Simulation summary

orthorhombic AlIr2Mo12Pt (Pmm2, #25), neutral Ir_Mo defect (next to 4 Ir and 10 Mo), 32 atoms per supercell, pure elements as reference by DFT-PBEsol => energy of formation -0.26 eV
K3BP2 (C2/c), neutral P vacancy, 24-atom cell, from the pure elements by MACE-MPA-0 (machine-learned potential) => energy of formation 2.96 eV
cubic AlHfMn4 (F-43m, #216), neutral Va_Mn defect, 24 atoms per supercell, pure elements as reference by DFT-PBEsol => energy of formation 1.88 eV
monoclinic Hf2Se6Sn (C2/m, #12), neutral Se_i defect, 27 atoms per supercell, pure elements as reference by mBEEF (remark: doubtful: it includes the strain energy of another functional's geometry) => energy of formation 2.19 eV
orthorhombic MoNbSi (Pnma, #62), neutral Va_Si defect, 24 atoms per supercell, pure elements as reference by DFT-HSE06 (remark: doubtful: it includes the strain energy of another functional's geometry) => energy of formation 3.37 eV
La2PtAl3 (R-3m), neutral La vacancy, 24-atom cell, from the pure elements by DFT-r2SCAN => energy of formation 2.41 eV
LaScAl2 (Fm-3m), neutral La-on-Al antisite, 64-atom cell, from the pure elements by DFT-PBEsol => energy of formation 1.27 eV
tetragonal AlNiPPd4 (P4/mmm, #123), neutral Ni_i defect, 28 atoms per supercell, pure elements as reference by DFT-HSE06 (remark: doubtful: it includes the strain energy of another functional's geometry) => energy of formation 1.80 eV
orthorhombic Al2CuMo (Cmmm, #65), neutral N_i defect, 32 atoms per supercell, pure elements as reference by PET-MAD-S 1.6 (machine-learned potential) => energy of formation -0.14 eV
hexagonal Cu4Hf3Si2 (P-62m, #189), neutral Hf_Cu defect (12-fold site), 27 atoms per supercell, pure elements as reference by DFT-r2SCAN => energy of formation 1.48 eV
orthorhombic ordered GaAs0.125Sb0.875 (Amm2, #38), neutral Va_Sb defect (site 2 of 4), 32 atoms per supercell, pure elements as reference by PBEsol+D3(BJ) (remark: doubtful: it includes the strain energy of another functional's geometry) => energy of formation 2.90 eV
ZnAl5S8 (I-4m2), neutral S vacancy (next to 3 Al and 1 Zn), 28-atom cell, from the pure elements by DFT-r2SCAN => energy of formation 3.57 eV
TiSn2PtS8 (P2/m), neutral S vacancy (next to 1 Pt and 2 Sn), 24-atom cell, from the pure elements by DFT (LDA) (remark: doubtful: it includes the strain energy of another functional's geometry) => energy of formation 1.80 eV
orthorhombic Cd3S4TeZn2 (Imm2, #44), neutral Va_Cd defect (site 1 of 3), 30 atoms per supercell, pure elements as reference by DFT-HSE06 => energy of formation 2.35 eV
hexagonal C3PZr4 (P63/mmc, #194), neutral Va_C defect (site 1 of 2), 48 atoms per supercell, pure elements as reference by PET-OMAD-S (machine-learned potential) => energy of formation 1.46 eV
La3TlC (Pm-3m), neutral C vacancy, 35-atom cell, from the pure elements by PET-OMAD-S (machine-learned potential) => energy of formation -0.76 eV
orthorhombic BV (Pnma, #62), neutral Va_V defect, supercell of 32 atoms, under vanadium-rich conditions by PET-OMat-S (machine-learned potential) => energy of formation 4.54 eV
monoclinic Cu4Si2Y3 (C2/m, #12), neutral Va_Y defect (site 2 of 2), 27 atoms per supercell, pure elements as reference by DFT-r2SCAN => energy of formation 4.32 eV
Sc5As4Se (Immm), neutral Sc vacancy (site 1 of 3), 30-atom cell, from the pure elements by DFT-r2SCAN => energy of formation 3.71 eV
orthorhombic AsCuSe2 (Pnma, #62), neutral Se_i defect, 32 atoms per supercell, pure elements as reference by HSE06+D3(BJ) (remark: doubtful: it includes the strain energy of another functional's geometry) => energy of formation 0.85 eV
BaZn2Bi2 (I4/mmm), neutral Ba vacancy, 25-atom cell, from the pure elements by DFT-HSE06 (remark: doubtful: it includes the strain energy of another functional's geometry) => energy of formation 3.17 eV
Hf4NbC2N3 (C2/m), neutral N vacancy (next to 4 Hf and 2 Nb), 30-atom cell, from the pure elements by DFT-r2SCAN => energy of formation 3.29 eV
RbMgBiCl6 (P312), neutral H interstitial, 27-atom cell, from the pure elements by DFT (LDA) (remark: doubtful: it includes the strain energy of another functional's geometry) => energy of formation 1.39 eV
monoclinic Ga2NP (Cm, #8), neutral Li_i defect, 24 atoms per supercell, pure elements as reference by WC (remark: doubtful: it includes the strain energy of another functional's geometry) => energy of formation 0.35 eV